TaCoCuAl [F-43m] by r²SCAN -> sunlight absorbed by an opaque piece 44 %, daylight through a 10 nm film 20 %, mean interband ε2 from 800 to 2500 nm 37
Al₉ErFe₄Si₆ [P4₂/nmc] by r²SCAN -> sunlight absorbed by an opaque piece 46 %, daylight through a 10 nm film 14 %, width of hyperbolic range 0.00 eV, mean interband ε2 from 800 to 2500 nm 25
As₄MoTi [Cm] by r²SCAN -> sunlight absorbed by an opaque piece 49 %, daylight through a 10 nm film 18 %, width of hyperbolic range 0.00 eV, mean interband ε2 from 800 to 2500 nm 18
HfP₄Pd₄Zr₂ [Pm] by r²SCAN -> sunlight absorbed by an opaque piece 50 %, daylight through a 10 nm film 22 %, width of hyperbolic range 0.00 eV, mean interband ε2 from 800 to 2500 nm 22
Ti3Pd4P4 [Pm] by r²SCAN -> sunlight absorbed by an opaque piece 46 %, daylight through a 10 nm film 21 %, width of hyperbolic range 0.00 eV, mean interband ε2 from 800 to 2500 nm 33
Ba2GeSbAs [P21/m] by r²SCAN+rVV10 -> sunlight absorbed by an opaque piece 64 %, daylight through a 10 nm film 45 %, width of hyperbolic range 0.00 eV, mean interband ε2 from 800 to 2500 nm 10
TiIrAl [P-62m] by r²SCAN -> sunlight absorbed by an opaque piece 45 %, daylight through a 10 nm film 15 %, width of hyperbolic range 0.00 eV, mean interband ε2 from 800 to 2500 nm 22
CaInSb [Cmcm] by r²SCAN+rVV10 -> sunlight absorbed by an opaque piece 59 %, daylight through a 10 nm film 26 %, width of hyperbolic range 0.00 eV, mean interband ε2 from 800 to 2500 nm 2.8
AuNaSnTe₂ [P2/c] by r²SCAN+rVV10 -> sunlight absorbed by an opaque piece 60 %, daylight through a 10 nm film 32 %, width of hyperbolic range 0.00 eV, mean interband ε2 from 800 to 2500 nm 5.7
Magnéli phase V5O9 [P-1] by r²SCAN+U -> sunlight absorbed by an opaque piece 74 %, daylight through a 10 nm film 75 %, width of hyperbolic range 0.00 eV, mean interband ε2 from 800 to 2500 nm 9.8
MgSnSr [P6̄2m] by r²SCAN -> sunlight absorbed by an opaque piece 46 %, daylight through a 10 nm film 18 %, width of hyperbolic range 0.00 eV, mean interband ε2 from 800 to 2500 nm 6.1
BiCaMgO₄ [Imma] by r²SCAN -> sunlight absorbed by an opaque piece 81 %, daylight through a 10 nm film 95 %, width of hyperbolic range 0.58 eV, mean interband ε2 from 800 to 2500 nm 2.4